First-principles data

InGa5Al3Sb3As6 (P31m)
functional: PBEsol
excess enthalpy over a mechanical mixture of P3m1 Ga2AlSbAs2 and P3m1 In2AlSbAs2: -6.083 meV/atom

Al3 As6 Ga2 In4 Sb3 (Cm)
functional: r²SCAN
remark: doubtful: it includes the strain energy of another functional's geometry
excess enthalpy over a mechanical mixture of P3m1 Ga2AlSbAs2 and P3m1 In2AlSbAs2: 3.235 meV/atom